Simulation summary

Task: estimate the r²SCAN on r²SCAN+rVV10 geometries result for a Cl atom (bonded to 2 Hf of the surface) of reacted SiCl4 (split into Cl3Si (on Hf and O) and Cl (on Hf)) on pristine (1̄11) facet of m-HfO₂ (areal coverage of 0.76 per square nanometer) (remark: other products may be lower).
Answer: Bader charge of Cl (ground state) -0.72 e, Bader charge of Cl (with the core hole, counting its charge) 0.01 e and adsorbate's gain of Bader electrons with the core hole (which overstates the charge transfer) 0.23

Q: What does r²SCAN on r²SCAN+rVV10 geometries give for a Cl atom (in C2H5Cl3Mo; bonded to Mo; accepting an H bond from O) of the adsorbed product of the step O-MoCl4* + BEt3 → O-MoEtCl3* + BEt2Cl (earlier: MoCl5 binds at O-H and loses Cl as HCl) on hydroxylated α-cristobalite SiO₂(101) (single silanols, 4.9 OH/nm²) (areal coverage of 0.61 per square nanometer) (remark: the product may have lower forms)?
A: The Bader charge of Cl (ground state) is -0.51 e, the Bader charge of Cl (with the core hole, counting its charge) is 0.09 e and the adsorbate's gain of Bader electrons with the core hole (which overstates the charge transfer) is 0.16.

Task: estimate the r²SCAN on r²SCAN+rVV10 geometries result for a Cl atom (bonded to Ru of the surface) of reacted Cl2 (split into 2 × Cl (on Ru)) on Ru(0001) with 1 ML of H in fcc sites (areal coverage of 0.99 per square nanometer) (remark: other products may be lower).
Answer: Bader charge of Cl (ground state) -0.49 e, Bader charge of Cl (with the core hole, counting its charge) 0.01 e and adsorbate's gain of Bader electrons with the core hole (which overstates the charge transfer) 0.55

Q: What does r²SCAN on r²SCAN+rVV10 geometries give for a Cl atom (in Cl3Si; bonded to Si; one of 2 alike) of reacted SiCl4 (split into Cl3Si (on Ir) and Cl (on Ir)) on bare (111)-oriented iridium surface (areal coverage of 0.98 per square nanometer) (remark: other products may be lower)?
A: The Bader charge of Cl (ground state) is -0.74 e, the Bader charge of Cl (with the core hole, counting its charge) is -0.04 e and the adsorbate's gain of Bader electrons with the core hole (which overstates the charge transfer) is 0.72.

Task: estimate the r²SCAN on r²SCAN+rVV10 geometries result for a Cl atom (bonded to Hf, and to Si of the surface; one of 2 alike) of intact adsorbed HfCl4 on adsorbate-free Si(100) with buckled Si-Si dimers in a p(2×2) arrangement (areal coverage of 0.85 per square nanometer) (remark: at best metastable, as a reacted form is lower).
Answer: Bader charge of Cl (ground state) -0.70 e, Bader charge of Cl (with the core hole, counting its charge) -0.04 e and adsorbate's gain of Bader electrons with the core hole (which overstates the charge transfer) 0.26

Task: estimate the r²SCAN on r²SCAN+rVV10 geometries result for a Cl atom (bonded to Al of the surface; one of 2 alike) of reacted SiCl4 (split into Cl2Si (on O) and 2 × Cl (on Al)) on clean amorphous Al₂O₃ (areal coverage of 0.90 per square nanometer) (remark: one small patch, and a learned potential made the glass; other products may be lower).
Answer: Bader charge of Cl (ground state) -0.81 e, Bader charge of Cl (with the core hole, counting its charge) 0.01 e, adsorbate's gain of Bader electrons with the core hole (which overstates the charge transfer) 0.14 and range of the initial-state Cl 2p3/2 shifts over the like atoms (highest less lowest) 0.18 eV

Task: estimate the r²SCAN on r²SCAN+rVV10 geometries result for a Cl atom (in Cl3Hf; bonded to Hf) of the adsorbed product of the step HfCl4 → HfCl3* + Cl* on pristine (1̄11) facet of m-ZrO₂ (areal coverage of 0.75 per square nanometer) (remark: the product may have lower forms).
Answer: Bader charge of Cl (ground state) -0.60 e, Bader charge of Cl (with the core hole, counting its charge) 0.12 e and adsorbate's gain of Bader electrons with the core hole (which overstates the charge transfer) 0.23

Task: estimate the r²SCAN on r²SCAN+rVV10 geometries result for a Cl atom (bonded to W) of intact adsorbed WOCl4 on pristine (010) facet of Pnma NiSi (smallest lattice constant b) (areal coverage of 0.89 per square nanometer) (remark: the thin slab distorts; the surface is metastable, as it has a lower form; at best metastable, as a reacted form is lower).
Answer: Bader charge of Cl (ground state) -0.50 e

Task: estimate the r²SCAN on r²SCAN+rVV10 geometries result for a Cl atom (bonded to Mo, and to Cu of the surface; one of 2 alike) of intact adsorbed MoCl5 on bare Cu(111) (coverage 1.14 per nm²).
Answer: Bader charge of Cl (ground state) -0.54 e

Task: estimate the r²SCAN on r²SCAN+rVV10 geometries result for a Cl atom (in Cl3Hf; bonded to Hf; Cl-Hf 2.30 Å) of the adsorbed product of the step HfCl4 → HfCl3* + Cl* on adsorbate-free Ge(100) with buckled Ge-Ge dimers in a p(2×2) arrangement (areal coverage of 0.78 per square nanometer) (remark: the product may have lower forms; less sure, as electrons probably drifted into a level that the hole pulls down).
Answer: Bader charge of Cl (with the core hole, counting its charge) 0.07 e and adsorbate's gain of Bader electrons with the core hole (which overstates the charge transfer) 0.32

Q: What does r²SCAN on r²SCAN+rVV10 geometries give for a Cl atom (bonded to Mo, and to 2 Mo of the surface) of intact adsorbed MoO2Cl2 on bare (110)-oriented molybdenum surface (areal coverage of 0.89 per square nanometer) (remark: partly dissociated, with a bond stretched by over 18%; at best metastable, as a reacted form is lower)?
A: The Bader charge of Cl (ground state) is -0.64 e, the Bader charge of Cl (with the core hole, counting its charge) is -0.07 e and the adsorbate's gain of Bader electrons with the core hole (which overstates the charge transfer) is 0.61.

Q: What does r²SCAN on r²SCAN+rVV10 geometries give for a Cl atom (in Cl2HMoO2; bonded to Mo; accepting an H bond from O; one of 2 alike) of reacted MoO2Cl2 (split into Cl2MoO (on Ge and H) and O (on Ge and Si)) on Si0.5Ge0.5(100), with OH on each dimer's Si and H on its Ge, on alternate sides of the row (coverage 0.82 per nm²) (remark: one random arrangement of the alloy; other products may be lower)?
A: The Bader charge of Cl (ground state) is -0.59 e, the Bader charge of Cl (with the core hole, counting its charge) is 0.05 e, the adsorbate's gain of Bader electrons with the core hole (which overstates the charge transfer) is 0.33 and the range of the initial-state Cl 2p3/2 shifts over the like atoms (highest less lowest) is 0.06 eV.

Task: estimate the r²SCAN on r²SCAN+rVV10 geometries result for a Cl atom (bonded to Si of the surface) of reacted SiCl4 (split into Cl3Si (on N and Si) and Cl (on Si)) on pristine (0001) facet of β-phase Si₃N₄ (areal coverage of 0.67 per square nanometer) (remark: the surface is metastable, as it has a lower form; other products may be lower).
Answer: Bader charge of Cl (ground state) -0.74 e, Bader charge of Cl (with the core hole, counting its charge) 0.01 e and adsorbate's gain of Bader electrons with the core hole (which overstates the charge transfer) 0.21

Q: What does r²SCAN on r²SCAN+rVV10 geometries give for a Cl atom (in Cl3Mo; bonded to Mo, and to Co of the surface; one of 2 alike) of the adsorbed product of the step MoCl4* → MoCl3* + Cl* (earlier: MoCl5 dissociates at its bond to Cl) on bare (0001)-oriented cobalt surface (areal coverage of 1.19 per square nanometer) (remark: the product may have lower forms)?
A: The Bader charge of Cl (ground state) is -0.54 e, the Bader charge of Cl (with the core hole, counting its charge) is -0.03 e, the adsorbate's gain of Bader electrons with the core hole (which overstates the charge transfer) is 0.76 and the range of the initial-state Cl 2p3/2 shifts over the like atoms (highest less lowest) is 0.19 eV.

Q: What does r²SCAN on r²SCAN+rVV10 geometries give for a Cl atom (bonded to 3 Rh of the surface) of reacted SiCl4 (split into Cl3Si (on Rh) and Cl (on Rh)) on bare (111)-oriented rhodium surface (areal coverage of 1.01 per square nanometer) (remark: other products may be lower)?
A: The Bader charge of Cl (ground state) is -0.40 e, the Bader charge of Cl (with the core hole, counting its charge) is -0.01 e and the adsorbate's gain of Bader electrons with the core hole (which overstates the charge transfer) is 0.67.

Q: What does r²SCAN on r²SCAN+rVV10 geometries give for a Cl atom (bonded to Ta; Cl-Ta 2.26 Å; one of 2 alike) of intact adsorbed TaCl5 on clean amorphous InGaZnO₄ (areal coverage of 0.86 per square nanometer) (remark: one small patch, and a learned potential made the glass; partly dissociated, with a bond stretched by over 18%; a bond of the surface opens)?
A: The Bader charge of Cl (ground state) is -0.47 e, the Bader charge of Cl (with the core hole, counting its charge) is 0.14 e, the adsorbate's gain of Bader electrons with the core hole (which overstates the charge transfer) is 0.20 and the range of the initial-state Cl 2p3/2 shifts over the like atoms (highest less lowest) is 0.11 eV.

Task: estimate the DFT (r2SCAN) result for interstitial Cl in CuAl2 (I4/mcm) (most stable site, Cl next to 4 Al).
Answer: Bader charge of Cl -1.19 e and Bader volume of Cl 20.3 Å³

Task: estimate the r²SCAN on r²SCAN+rVV10 geometries result for a Cl atom (in Cl3Ge; bonded to Ge; one of 2 alike) of reacted GeCl4 (split into Cl3Ge (on Co and Si) and Cl (on Co and Si)) on CoSi₂(111) without adsorbates, its outer trilayer consisting of one Co plane between two Si planes (areal coverage of 0.91 per square nanometer) (remark: other products may be lower).
Answer: Bader charge of Cl (ground state) -0.51 e, Bader charge of Cl (with the core hole, counting its charge) 0.06 e, adsorbate's gain of Bader electrons with the core hole (which overstates the charge transfer) 0.61 and range of the initial-state Cl 2p3/2 shifts over the like atoms (highest less lowest) 0.13 eV